First-principles data

r²SCAN+U run on yttrium chromium oxide (Y2Cr2O7) (space group I41/a) finished: calculated density = 5.32 g/cm³, energy relative to competing phases = 38 meV/atom
r2SCAN meta-GGA run on Al1 Ge1 Te3 (space group R-3) finished: calculated density = 5.17 g/cm³, energy relative to competing phases = 3 meV/atom, cohesion energy = 3.16 eV/atom